DFT results

SiC (space group P6$_3$mc, #186), 6H phase, stretched in the [2$\bar{1}$$\bar{1}$0] direction, transverse and shear stresses relaxed by r2SCAN → minimum phonon frequency over q-points commensurate with a small supercell at a tensile strain of 22.5% (excluding acoustic modes at Γ, imaginary given as negative) 2.12 THz
Cu (space group Fm$\bar{3}$m, #225), [211] tensile deformation with full transverse and shear relaxation by r2SCAN → minimum phonon frequency over q-points commensurate with a small supercell at a tensile strain of 5% (excluding acoustic modes at Γ, imaginary given as negative) 2.54 THz, minimum phonon frequency over q-points commensurate with a small supercell at a tensile strain of 7.5% (excluding acoustic modes at Γ, imaginary given as negative) 2.04 THz